First-principles data

We ran HSE03 on a nanosheet of orthorhombic CuGeO3 in Pmma (1 layer thick) (remark: not the ground state) and found that its maximum site-projected spin moment is 0.723 μ_B. We ran r2SCAN meta-GGA on Cl_S in GaPSSe3 in P1 (1/6 substitution) and found that its net spin magnetic moment per cell is 1 μ_B and its maximum site-projected spin moment is 0.251 μ_B.